formula  space group  method  permittivity at 633 nm (ε1)  permittivity at 633 nm (ε2)
Ag5Cu2La5  #12  r²SCAN  -9.4  9.9
GaIr4La2Si3  #115  r²SCAN  0.13  15
CuLa3N  #62  r²SCAN  -6.2  15
CaCuSb  P63/mmc  r²SCAN  23  25
Sr2Sb  I4/mmm  r2SCAN+rVV10  8.5  3.2
Rh5W  #38  r²SCAN  -11  43
ordered RhSb0.5As0.5  #11  r²SCAN  8.0  20
TiTa  P4/nmm  r²SCAN  -4.8  10
ScRuRhAl  Pmmm  r²SCAN  7.0  15
InMoZr6  #148  r²SCAN  -3.2  25
AuRh3Y4  #123  r²SCAN  -4.1  9.1
La2Ni3Si4Zn  #115  r²SCAN  1.7  14
AgAuMnZn  #216  r²SCAN  -13  4.9
Ge3La2O2Sc4  #139  r²SCAN  8.1  12
Cu3Ti4O12  Im-3  r²SCAN  9.0  4.8
As3TeY4  #47  r2SCAN+rVV10  8.9  5.8
LaNiSi  #109  r²SCAN  -3.4  17
AlAsCuO  #129  r²SCAN  3.1  12
Mg11Y3  #71  r²SCAN  -5.0  18
Y2RhAu  P4/mmm  r²SCAN  -4.4  8.4
Y6ZnTe3Se2  C2/m  r2SCAN+rVV10  1.9  7.3
Al3Mg2Pt4  #64  r²SCAN  -11  14
Ga2Ru3V  #123  r²SCAN  18  33
Zr6ON  R32  r²SCAN  2.3  21